DFT results

Crystal & Case & Theory & Remark & Result \\
\hline
polar o-ZrO2 co-doped with cation-site Al (6.25%) and anion-site Cl (3.12%) & unstressed, one Zr30Al2O62Cl2 special quasi-random structure, single-domain, long axis labelled 1, positive 3 along the polarization relative to the fluorite parent phase & r2SCAN & not checked against measurements & piezoelectric constant d33,f of a clamped film (along c) -5.26 pm/V \\
polar orthorhombic (Pca21) HfO2 with Ba on 6.25% of the cation sites and compensating vacancies on 3.12% of the O sites & single-domain (111) epitaxial film at +2% in-plane biaxial strain, single Hf30Ba2O62 SQS, 1 ∥ long axis, 3 ∥ polarization defined relative to the fluorite phase & r2SCAN & not checked against measurements; the polar phase is strongly distorted; functionals disagree widely & piezoelectric constant d33,f of a clamped film (along its normal) 5.20 pm/V \\
polar orthorhombic (Pca21) HfO2 with Mg on 6.25% of the cation sites and compensating vacancies on 3.12% of the O sites & single-domain (111) epitaxial film at -2% in-plane biaxial strain, single Hf30Mg2O62 SQS, 1 ∥ long axis, 3 ∥ polarization defined relative to the fluorite phase & LDA & not checked against measurements & piezoelectric constant d33,f of a clamped film (along its normal) -2.38 pm/V \\
wurtzite-type GaN with calcium substituted on 8.33% and silicon on 8.33% of the cation sites & (0001) film, 0% biaxial strain, one Ga40Ca4Si4N48 SQS, single-domain & r2SCAN+rVV10 & this method missed its lab check & piezoelectric constant d33,f of a clamped film (along its normal) 2.32 pm/V \\
Ce-substituted Pca2₁ HfO2, 12.5% of cation sites & single-domain (001) epitaxial film at -2% in-plane biaxial strain, single Hf28Ce4O64 SQS, 1 ∥ long axis, 3 ∥ polarization defined relative to the fluorite phase & r2SCAN+rVV10 & not checked against measurements & piezoelectric constant d33,f of a clamped film (along its normal) -2.19 pm/V \\